First-principles data

| compound | symmetry | theory | result |
|---|---|---|---|
| Cm2S3 | No. 62 | DFT-r2SCAN | mean Bader charge (Cm) 1.85 e; mean Bader charge (S) -1.23 e |
| ScNiRuAl | No. 47 | DFT-r2SCAN | mean Bader charge (Sc) 1.49 e; mean Bader charge (Ni) -1.11 e; mean Bader charge (Ru) -1.89 e; mean Bader charge (Al) 1.50 e |
| Ca3CrN4 | No. 62 | DFT-r2SCAN | mean Bader charge (Ca) 1.48 e; mean Bader charge (Cr) 1.72 e; mean Bader charge (N) -1.54 e |
| C14H13CoNO7 | P-1 | r²SCAN+rVV10 | mean Bader charge (N) -1.29 e; mean Bader charge (H) 0.25 e; mean Bader charge (Co) 1.47 e; mean Bader charge (C) 0.38 e; mean Bader charge (O) -1.26 e |
| Ti5MoMn4 | No. 123 | DFT-r2SCAN | mean Bader charge (Ti) 1.03 e; mean Bader charge (Mo) -1.29 e; mean Bader charge (Mn) -0.96 e |
| Mg8Rh2Au | No. 12 | DFT-r2SCAN | mean Bader charge (Mg) 1.46 e; mean Bader charge (Rh) -4.14 e; mean Bader charge (Au) -3.41 e |
| MgCoMn3O8 | C2/m | r²SCAN+U | mean Bader charge (Mg) 1.77 e; mean Bader charge (Co) 1.46 e |
| Pb7Br2F12 | No. 174 | DFT-r2SCAN | mean Bader charge (Pb) 1.57 e; mean Bader charge (Br) -0.66 e; mean Bader charge (F) -0.80 e |
| Bi2FeGaO6 | No. 1 | r²SCAN+U | mean Bader charge (Bi) 1.94 e; mean Bader charge (Fe) 1.86 e; mean Bader charge (Ga) 1.97 e; mean Bader charge (O) -1.28 e |
| Y2CP | P1 | DFT-r2SCAN | mean Bader charge (Y) 1.69 e; mean Bader charge (C) -1.43 e; mean Bader charge (P) -1.96 e |
| ordered La4Sn0.5Ge2.5 | No. 82 | DFT-r2SCAN | mean Bader charge (La) 1.40 e; mean Bader charge (Sn) -1.79 e; mean Bader charge (Ge) -1.88 e |
| C18H24CuN12O10V2 | P-1 | r²SCAN+rVV10 | mean Bader charge (Cu) 1.20 e; mean Bader charge (V) 2.18 e; mean Bader charge (C) 0.62 e; mean Bader charge (O) -0.64 e; mean Bader charge (N) -1.33 e; mean Bader charge (H) 0.23 e |
| Mn2AlSi | No. 47 | DFT-r2SCAN | mean Bader charge (Mn) -0.06 e; mean Bader charge (Al) 1.03 e; mean Bader charge (Si) -0.92 e |
| CaSi | No. 62 | DFT-r2SCAN | mean Bader charge (Ca) 1.33 e; mean Bader charge (Si) -1.33 e |
| Y2Cu3Ag | No. 99 | DFT-r2SCAN | mean Bader charge (Y) 1.57 e; mean Bader charge (Cu) -0.76 e; mean Bader charge (Ag) -0.85 e |
| β-HgS | - | r²SCAN+rVV10 | mean Bader charge (Hg) 0.59 e; mean Bader charge (S) -0.59 e |
| Na2NpGeO6 | No. 84 | r²SCAN+U | mean Bader charge (Na) 0.90 e; mean Bader charge (Np) 2.90 e; mean Bader charge (Ge) 2.43 e; mean Bader charge (O) -1.19 e |
| BaAg2In5 | Immm | DFT-r2SCAN | mean Bader charge (Ba) 1.28 e; mean Bader charge (Ag) -0.59 e; mean Bader charge (In) -0.02 e |
| Sr2SbI | No. 166 | r²SCAN+rVV10 | mean Bader charge (Sr) 1.44 e; mean Bader charge (Sb) -2.00 e; mean Bader charge (I) -0.88 e |
| MnAu5 | No. 189 | DFT-r2SCAN | mean Bader charge (Mn) 1.09 e; mean Bader charge (Au) -0.22 e |
| MnAl2AsO8 | No. 65 | r²SCAN+U | mean Bader charge (Mn) 2.08 e; mean Bader charge (Al) 2.60 e; mean Bader charge (As) 2.94 e; mean Bader charge (O) -1.28 e |
| Tl2Pb7 | P-31m | DFT-r2SCAN | mean Bader charge (Tl) -0.02 e; mean Bader charge (Pb) 0.01 e |
| ScHfCo4 | No. 216 | DFT-r2SCAN | mean Bader charge (Sc) 1.48 e; mean Bader charge (Hf) 1.39 e; mean Bader charge (Co) -0.72 e |
| TaTe2 | No. 160 | r²SCAN+rVV10 | mean Bader charge (Ta) 1.30 e; mean Bader charge (Te) -0.65 e |
| SrTl2 | No. 194 | DFT-r2SCAN | mean Bader charge (Sr) 1.36 e; mean Bader charge (Tl) -0.68 e |
| InHfS2 | No. 160 | DFT-r2SCAN | mean Bader charge (In) 0.36 e; mean Bader charge (Hf) 2.12 e; mean Bader charge (S) -1.24 e |
| GdP5 | No. 11 | DFT-r2SCAN | mean Bader charge (Gd) 1.79 e; mean Bader charge (P) -0.36 e |
| Hf2CrRh | P4/mmm | DFT-r2SCAN | mean Bader charge (Hf) 1.21 e; mean Bader charge (Cr) -0.79 e; mean Bader charge (Rh) -1.63 e |
| Ti2NbGe | No. 123 | DFT-r2SCAN | mean Bader charge (Ti) 0.95 e; mean Bader charge (Nb) -0.36 e; mean Bader charge (Ge) -1.53 e |
| Cu6Au3Ge | No. 11 | DFT-r2SCAN | mean Bader charge (Cu) 0.22 e; mean Bader charge (Au) -0.47 e; mean Bader charge (Ge) 0.07 e |
| Sr3Fe2PtO9 | No. 164 | r²SCAN+U | mean Bader charge (Sr) 1.64 e; mean Bader charge (Fe) 1.96 e; mean Bader charge (Pt) 1.80 e; mean Bader charge (O) -1.18 e |
| GdYV2O8 | No. 119 | DFT-r2SCAN | mean Bader charge (Gd) 2.25 e; mean Bader charge (Y) 2.32 e; mean Bader charge (V) 2.27 e; mean Bader charge (O) -1.14 e |